Fe4PdPt3 (I4/mmm, no. 139) was studied in PET-OMat-S (machine-learned potential) (remark: without LO-TO splitting), where its highest-frequency Γ mode without LO–TO splitting equals 242 1/cm.
AgS4Sn2Y (P2/m, no. 10) (uniaxial strain ε = -2% along [001]) was studied in PBEsol (remark: without LO-TO splitting), where its highest-frequency Γ mode without LO–TO splitting equals 281 1/cm.
AsCu3Se2Te2 (C2, no. 5) (uniaxial strain ε = +3% along [001]) was studied in PBEsol (remark: without LO-TO splitting), where its highest-frequency Γ mode without LO–TO splitting equals 217 1/cm.
CdIr2Sn2 (P-3m1, no. 164) was studied in PBEsol (remark: without LO-TO splitting), where its highest-frequency Γ mode without LO–TO splitting equals 193 1/cm.
Within SevenNet-0 (machine-learned potential), MnO3Sr2 (Immm, no. 71) (remark: without LO-TO splitting) is found to have a highest-frequency Γ mode without LO–TO splitting of 436 1/cm.
Within PBEsol, AlCoIrTa (Pmmm, no. 47) (remark: without LO-TO splitting) is found to have a highest-frequency Γ mode without LO–TO splitting of 360 1/cm.
Mg2CdSc6Hg3 (Cmmm) was studied in PET-OMat-S (machine-learned potential) (remark: without LO-TO splitting), where its highest-frequency Γ mode without LO–TO splitting equals 266 1/cm.
Au3Ni (P4/mmm, no. 123) ((001) biaxial strain, ε = -4.5%) was studied in EAM (force field) (remark: without LO-TO splitting), where its highest-frequency Γ mode without LO–TO splitting equals 196 1/cm.
Within HSE06, ScGaAl2N4 (Cmmm) (-0.75% uniaxial strain along [100]) (remark: without LO-TO splitting) is found to have a highest-frequency Γ mode without LO–TO splitting of 776 1/cm.
Within PBEsol, Cu2GeS2Te (Imm2, no. 44) (uniaxial ε_[010] = +2%, ε⊥ = 0) (remark: without LO-TO splitting) is found to have a highest-frequency Γ mode without LO–TO splitting of 345 1/cm.
CdGeSe4Zn (I-4, no. 82) (uniaxial strain ε = -1.2% along [100]) was studied in r²SCAN (remark: without LO-TO splitting), where its highest-frequency Γ mode without LO–TO splitting equals 281 1/cm.
CdCu4Sc (F-43m, no. 216) ((110) biaxial strain, ε = -2.4%) was studied in PBEsol (remark: without LO-TO splitting), where its highest-frequency Γ mode without LO–TO splitting equals 337 1/cm.
Within r²SCAN, CrRbS2 (R3m, no. 160) ((10-10) biaxial strain, ε = +2%) (remark: without LO-TO splitting) is found to have a highest-frequency Γ mode without LO–TO splitting of 327 1/cm.
Within HSE06, AlLaMgMn2 (I-4m2, no. 119) (remark: doubtful: it relaxed to a cell whose proportions differ from the given one's by over 8%; without LO-TO splitting) is found to have a highest-frequency Γ mode without LO–TO splitting of 254 1/cm.
Within r²SCAN, Mg2O4Pd (Cmmm, no. 65) (remark: without LO-TO splitting) is found to have a highest-frequency Γ mode without LO–TO splitting of 608 1/cm.
BeHg3S4 (I-42m) (+0.5% biaxial strain in the (001) plane) was studied in r²SCAN (remark: without LO-TO splitting), where its highest-frequency Γ mode without LO–TO splitting equals 486 1/cm.
KLaIn2I5Cl (P1) was studied in HSE06 (remark: without LO-TO splitting), where its highest-frequency Γ mode without LO–TO splitting equals 219 1/cm.
B1 CZr (uniaxial strain ε = +1% along [111]) was studied in PBEsol (remark: without LO-TO splitting), where its highest-frequency Γ mode without LO–TO splitting equals 443 1/cm. In the lab, unstrained CZr (Fm-3m) shows a zone-centre TO phonon of 13 THz (zone-centre optical mode, TO and LO not distinguished).
Within r²SCAN, CaLi2Se4Si (I-4, no. 82) (remark: without LO-TO splitting) is found to have a highest-frequency Γ mode without LO–TO splitting of 411 1/cm.
V2B3 (Cmcm) (-2% biaxial strain in the (001) plane) was studied in r²SCAN (remark: without LO-TO splitting), where its highest-frequency Γ mode without LO–TO splitting equals 990 1/cm.
Within PBEsol, RbAlSe2 (R-3m) (remark: without LO-TO splitting) is found to have a highest-frequency Γ mode without LO–TO splitting of 351 1/cm.
Within r²SCAN, AsIr2SbSe2 (P21, no. 4) (uniaxial strain ε = -1.5% along [001]) (remark: without LO-TO splitting) is found to have a highest-frequency Γ mode without LO–TO splitting of 266 1/cm.
Ti3Sn (Pm-3m) was studied in BEEF-vdW (remark: without LO-TO splitting), where its highest-frequency Γ mode without LO–TO splitting equals 238 1/cm.
Within PBEsol, O2Sc2Te (P-3m1, no. 164) (remark: without LO-TO splitting) is found to have a highest-frequency Γ mode without LO–TO splitting of 467 1/cm.
CaP4 (P21/c, no. 14) was studied in PBEsol (remark: without LO-TO splitting), where its highest-frequency Γ mode without LO–TO splitting equals 476 1/cm.
Within r²SCAN, Eu2Co4AsP3 (Amm2) (remark: doubtful: it relaxed to a cell whose proportions differ from the given one's by over 8%; without LO-TO splitting) is found to have a highest-frequency Γ mode without LO–TO splitting of 382 1/cm.
Within PBEsol, ordered Ga0.5Al0.5P (P-4m2, no. 115) (remark: without LO-TO splitting) is found to have a highest-frequency Γ mode without LO–TO splitting of 434 1/cm.
Within r²SCAN, Al2Sc3Zn (P4/mmm, no. 123) ((110) biaxial strain, ε = -1.5%) (remark: without LO-TO splitting) is found to have a highest-frequency Γ mode without LO–TO splitting of 303 1/cm.
Cl3Si (R-3, no. 148) (at p = 4 GPa) was studied in LDA (remark: without LO-TO splitting), where its highest-frequency Γ mode without LO–TO splitting equals 649 1/cm.
Sn3Si5GeC3 (Cm) was studied in PBEsol (remark: without LO-TO splitting), where its highest-frequency Γ mode without LO–TO splitting equals 710 1/cm.
Within SevenNet-0 (machine-learned potential), AsPd2SiSr (I4mm, no. 107) (using the SrPd2SiP cell parameters) (remark: without LO-TO splitting) is found to have a highest-frequency Γ mode without LO–TO splitting of 346 1/cm.
Sn2GePb5 (Pm) was studied in r²SCAN (remark: without LO-TO splitting), where its highest-frequency Γ mode without LO–TO splitting equals 170 1/cm.